{"compound": "c-BN", "system": "V_B–S_N complex, charge-state-specific ground-state geometry", "method": "r2SCAN", "remark": "not checked against measurements", "relaxation volume at charge -1, Fermi level at the top of the valence band [Å³]": 6.6, "trace of the relaxation volume tensor for q = -1, E_F at the CBM [Å³]": 6.1, "slope of defect formation energy vs. (001) biaxial tensile strain, charge state -1, Fermi level at VBM [meV/%]": -255, "rate of change of the formation energy with uniaxial-stress tensile strain along [110], q = -1, Fermi energy at the valence band edge, lowest value over orientations [meV/%]": -227, "maximum strain derivative of the defect formation energy over orientations, uniaxial tension along [110], charge state -1, Fermi level at the VBM [meV/%]": -30}
{"compound": "excess Ni atom in a SiC:H dielectric with 42% H", "system": "q = 0, mean over supercells", "method": "DD-PBE0 on r2SCAN geometries", "remark": "not checked against measurements; the glass is a bond-switching model", "diffusion barrier for 10 Å of travel starting at the global-minimum site [eV]": 1.83}
{"compound": "an O vacancy near the interface of amorphous Al2O3 on β-Ga2O3(-201)", "system": "1.4 Å into the amorphous Al2O3 from interface 1", "method": "HSE06", "remark": "one site in one model; a lower structure may be missing; this method missed its lab check", "(+2/0) charge-state transition level above the valence-band edge of β-Ga₂O₃ [eV]": 3.83}
{"compound": "reaction Zr(CH3NCH2)(N(CH3)2)2(Cp)* → Zr(N(CH3)2)2(Cp)* + CH3NCH2* on Al-terminated D023-ZrAl3(110)", "method": "harmonic transition-state theory on optB88-vdW//rev-vdW-DF2", "remark": "the same calculation in rev-vdW-DF2 missed its lab check on barriers", "log10 k_fwd (s⁻¹) at 200 °C": 4.8, "log10 k_fwd (s⁻¹) at 300 °C": 6.0, "log10 k_fwd (s⁻¹) at 400 °C": 6.9, "300 °C reverse rate constant per site at unit coverages, log10(k/s⁻¹)": 1.9}